Calculated properties

With r2SCAN, we obtain for a neutral vacancy on the Ga sublattice (V(Ga)) (5-fold site) in BaIrPtGa2 (P4/nmm, no. 129) (30-atom simulation cell, with respect to the elemental phases) a defect formation enthalpy ΔH_f of 2.8 eV.

With LDA, we obtain for WCo3Al2 (P4/mmm) an electronic density of states near the Fermi level (within about 0.2 eV) of 0.465 states/eV per atom.

Calculations on the (100) surface of CaZnAs (C2/m) (9.8 Å film) with PET-MAD-S 1.6 (machine-learned potential) yield a surface formation energy of 1.0 J/m^2.

With HSE06, we obtain for a SrScAgTe3(010) slab (P21/m, no. 11) (film thickness 8.5 Å) a surface formation energy of 0.5 J/m^2.

Calculations on Na6AsPS8 (Pm, no. 6) with HSE06 yield a reflectivity at 589 nm of 9.701 %, an optical constant n at 589 nm of 1.905, a k (589 nm) of 0.000, an optical constant n at 193 nm of 2.060 and a k (193 nm) of 0.931.

With HSE06, we obtain for KZrTe2 (R3m) a calculated E_gap of 0.0 eV.

With PBEsol, we obtain for a N-for-O substitution (N(O)) (next to 1 Co and 1 Mn) in Sr2LaCoMnO7 (I4mm, no. 107) (substituted fraction x = 1/28) (remark: doubtful) a total spin moment per cell of 19.5 μB.

Calculations on a Ru-for-Bi substitution (Ru(Bi)) in bismuth oxyselenide (I4/mmm, no. 139) (10% Ru-doped) with GAM yield a total spin moment per cell of 1 μB and a highest spin magnetic moment among all atomic sites of 0.950 μB.

Calculations on a SrCaF2(11-20) slab (R-3m, no. 166) (film thickness 12.3 Å) with PET-MAD-S 1.6 (machine-learned potential) yield a surface formation energy of 0.5 J/m^2.

With PBEsol, we obtain for the (11-20) surface of Y5CN4 (R-3m) (3.4 Å film) a surface formation energy of 1.7 J/m^2.

Calculations on a Sn-for-I substitution (Sn(I)) (site 2 of 2) in a sheet of LiInI4O12 (substituted fraction x = 1/8) with r2SCAN yield a total spin moment per cell of 1 μB and a highest spin magnetic moment among all atomic sites of 0.810 μB.

With PBEsol, we obtain for a (100)-oriented film of CsCdAs (~9 Å thick, indexed on the ordered crystal's axes, outermost As replaced by Sb) a nearest-neighbor distance averaged over all atoms of 3.037 Å, a thickness between the outermost atoms of 7.633 Å and a substituent–host nearest-neighbor distance in the film of 2.740 Å.